Computed values

- KOH·2H2O (P4_2mc): HSE computed band gap 6.28 eV
- MgAl2O4 (magnesium aluminium oxide) (Imma): r²SCAN density 3.64 g/cm³, cohesive energy 6.11 eV/atom; vs measured: MgAl2O4 (Fd-3m): cohesive energy 6.101 eV per atom; MgAl2O4 (spinel, Fd-3m): density 3.58 g/cm³ (transparent ceramic)
- BaBiTeS2 (Cmce): r2SCAN+rVV10 volume 30.1 Å³/atom
- Na2Li2B2O5 (Cmcm): HSE computed least direct gap 6.26 eV
- SrPd2Zn2 (I4/mmm): r2SCAN+rVV10 shear modulus 25 GPa, Young's modulus 69 GPa
- half-Heusler ErNiSb: r²SCAN density 9.38 g/cm³, energy above competing phases -118 meV/atom
- GdAl2Si2 (P-3m1): GGA-PBE computed band gap 0.00 eV
- Ce2Al9C8 (R3m): r²SCAN largest atomic moment 0.67 μB, magnetisation 0.05 T, size of the spin polarisation at Fermi level 48 %, lead of parallel spins over the best other order -10 meV per magnetic atom
- CsTiF5 (C2/m): r²SCAN bulk modulus 24 GPa
- CsLi2I3 (P-4m2): r²SCAN energy of formation -1.51 eV/atom
- SrCoF4 (C2/c): PBE+U energy of formation -3.28 eV/atom
- Cs6RbPdTe2 (C2): GGA-PBE net moment 0.00 μB/atom
- CoBe3 (P3m1): r²SCAN net moment 0.00 μB/atom
- Na2NbF6 (P4_2/mnm): r²SCAN density 3.27 g/cm³, energy above competing phases 8 meV/atom, cohesive energy 4.75 eV/atom
- D022 VPd3 (I4/mmm): GGA-PBE density 10.44 g/cm³, energy above competing phases -17 meV/atom, cohesive energy 4.39 eV/atom, states at Fermi level 0.79 per eV per atom
- FeCoAs (P-62m): r²SCAN bulk modulus 161 GPa